Task: estimate the r2SCAN meta-GGA result for monoclinic Mg4MnTaN6 (space group Cm, No. 8).
Answer: magnetic moment 0.17 μB/atom

Q: What does r2SCAN+rVV10 give for Mo2Re3O2N8H5 (space group Cm)?
A: The V/N is 9.1 Å3/atom.

Q: What does r2SCAN meta-GGA give for tetragonal BaSrSF2 (space group I4mm, No. 107)?
A: The density is 4.60 g/cc, the decomposition energy (negative if stable) is 95 meV atom⁻¹ and the cohesive energy Ec is 5.12 eV per atom.

Q: What does r2SCAN+rVV10 give for orthorhombic ScSBr (space group Pmmn, No. 59)?
A: The V/N is 25.3 Å3/atom.

Q: What does r2SCAN meta-GGA give for Y4Al2O9 (space group P21/c)?
A: The electronic contribution to the dielectric constant from r2SCAN is 3.43.

Q: What does r2SCAN+rVV10 give for a (001)-oriented orthorhombic Ge2SiSe4Br4 surface (space group P2221, No. 17)?
A: The surface energy is 0.11 J/m2.

Q: What does r2SCAN+rVV10 give for Cs4Zr9N12 (space group P-3m1)?
A: The calculated electronic band gap is 0.00 eV.

Task: estimate the r2SCAN+rVV10 result for trigonal CsGa(SO4)2 (space group P-3, No. 147).
Answer: E_form -1.83 eV per atom

Task: estimate the r2SCAN+rVV10 result for rhombohedral Sc5Ti3N8 (space group R-3m, No. 166).
Answer: density 4.76 g/cc, decomposition energy (negative if stable) 4 meV atom⁻¹, cohesive energy Ec 6.81 eV per atom and electronic density of states at the Fermi level N(EF) 0.27 per eV per atom

Task: estimate the HSE06 hybrid DFT result for cubic NbOsAs (space group F-43m, No. 216).
Answer: calculated Eg^dir 2.18 eV and calculated energy gap including spin-orbit interaction 0.92 eV

Task: estimate the r2SCAN meta-GGA result for rhombohedral TaMn4Cu27 (space group R3m, No. 160) (remark: the magnetic order is undecided).
Answer: magnetic moment 0.02 μB/atom

Q: What does r2SCAN+rVV10 give for Ta8PdCu (space group R-3m)?
A: The V/N is 17.0 Å3/atom.

Task: estimate the r2SCAN+rVV10 result for a (010)-oriented triclinic HfGe8Si3Se24 surface (space group P1, No. 1).
Answer: surface energy 0.55 J/m2

Task: estimate the HSE06+D3 result for Cs8Li5Cu3Te8 (space group P-6m2).
Answer: V/N 33.4 Å3/atom

Task: estimate the r2SCAN+rVV10 result for monoclinic B14As3P11 (space group C2, No. 5).
Answer: V/N 12.0 Å3/atom

Q: What does r2SCAN meta-GGA give for rhombohedral Ti24Ge5N21 (space group R3m, No. 160)?
A: The magnetic moment is 0.00 μB/atom.

Q: What does r2SCAN meta-GGA give for monoclinic Sc2Zr2GeS8 (space group C2/m, No. 12)?
A: The shear modulus of elasticity is 31 GPa and the Young's modulus E is 74 GPa.

Task: estimate the r2SCAN meta-GGA result for Na2PbS2 (space group C2/c).
Answer: decomposition energy (negative if stable) 17 meV atom⁻¹

Q: What does r2SCAN meta-GGA give for the (001) surface of Ni3IrPt6B (space group Cmcm) (slab: large)?
A: The r²SCAN adsorption energy of H2O is -0.80 eV.

Task: estimate the r2SCAN meta-GGA result for hexagonal PtIn (space group P63/mmc, No. 194).
Answer: density 12.66 g/cc, cohesive energy Ec 4.67 eV per atom and electronic density of states at the Fermi level N(EF) 0.299 per eV per atom

Q: What does r2SCANh give for Mg3CoV4P16O48 (space group P2)?
A: The r2SCANh band gap is 1.68 eV.

Task: estimate the r2SCAN+rVV10 result for tetragonal MnV4O8(AsO4)3 (space group P-4, No. 81).
Answer: V/N 11.5 Å3/atom

Task: estimate the r2SCAN meta-GGA result for tetragonal Fe5Al3B2 (space group P4/mbm, No. 127).
Answer: V/N 10.7 Å3/atom

Q: What does r2SCAN meta-GGA give for a (10-1)-oriented monoclinic Zn4PSeSCl surface (space group Pc, No. 7)?
A: The surface energy is 0.39 J/m2.